Calculated properties

GFN1-xTB (tight binding) run on Nb5Se4 in I4/m finished: electronic density of states near the Fermi level (within about 0.4 eV) = 1.452 states/eV per atom
optB88-vdW run on Co2AuSe4 in I41/amd finished: electronic density of states near the Fermi level (within about 0.4 eV) = 0.450 states/eV per atom
GGA-PBEsol run on YB6 in Pm-3m, Al substituting for B, 1 in 24 finished: electronic density of states near the Fermi level (within about 0.4 eV) = 0.139 states/eV per atom
AM05 run on Rb2LaOsO6 in Fm-3m, point defect Sc_La, on 1 of 4 sublattice sites finished: electronic density of states near the Fermi level (within about 0.4 eV) = 0.444 states/eV per atom
GGA-PBEsol run on AlB2-type CrB2 in P6/mmm, Ti substituting for Cr, 1 in 8 (remark: doubtful) finished: electronic density of states near the Fermi level (within about 0.4 eV) = 0.623 states/eV per atom, spin polarization near the Fermi level = 33.85 %, net spin magnetic moment per cell = 5.016 μ_B, maximum site-projected spin moment = 1.020 μ_B
HSE03 run on Zr3B4 in Immm, point defect H_i×, supercell size: 35 atoms finished: electronic density of states near the Fermi level (within about 0.4 eV) = 0.314 states/eV per atom
r²SCAN-L run on Sr2PtNSb in P4/mmm, Sn substituting for Sb, 1 in 6 finished: electronic density of states near the Fermi level (within about 0.4 eV) = 0.317 states/eV per atom
GGA-PBEsol run on NbRuCoAg in Pmmm finished: electronic density of states near the Fermi level (within about 0.4 eV) = 0.709 states/eV per atom, arithmetic mean of the Voigt and Reuss shear moduli = 107.8 GPa, Hill-averaged Young's modulus = 279.1 GPa, maximum site-projected spin moment = 0.788 μ_B, Voigt-Reuss-Hill Poisson ratio ν_VRH = 0.295
r2SCAN meta-GGA run on WMoRuNi in Pmmm, neutral Ni-on-W antisite, 32-atom cell finished: electronic density of states near the Fermi level (within about 0.4 eV) = 0.677 states/eV per atom
GGA-PBEsol run on Ge3Si3C4 in C2 finished: electronic density of states near the Fermi level (within about 0.4 eV) = 0.151 states/eV per atom
WC run on CuPtF6 in R-3 finished: electronic density of states near the Fermi level (within about 0.4 eV) = 0.406 states/eV per atom, spin polarization near the Fermi level = -77.13 %, maximum site-projected spin moment = 0.615 μ_B
WC run on BaSrPdAg in F-43m, point defect Ni_Ag, on 1 of 8 sublattice sites finished: electronic density of states near the Fermi level (within about 0.4 eV) = 0.498 states/eV per atom